HSE06 hybrid DFT run on LaRuIn5 in P4/mmm, neutral Ru interstitial, 28-atom cell, from the pure elements (remark: doubtful: it includes the strain energy of another functional's geometry) finished: defect formation energy = 0.89 eV
PET-MAD-S 1.6 (machine-learned potential) run on Cu3Pd4Pt in Pmma, #51, neutral Cu-site vacancy (site 1 of 3), 32-site supercell, all Δμ = 0 relative to the elemental phases finished: defect formation energy = 1.48 eV
r2SCAN meta-GGA run on Ga3AlP3As in Pm, neutral P vacancy (next to 4 Ga), 32-atom cell, from the pure elements finished: defect formation energy = 3.71 eV
HSE06 hybrid DFT run on As2Ga3Sb in R3, #146, neutral Sb self-interstitial, 24-site supercell, all Δμ = 0 relative to the elemental phases (remark: doubtful: it includes the strain energy of another functional's geometry) finished: defect formation energy = 3.82 eV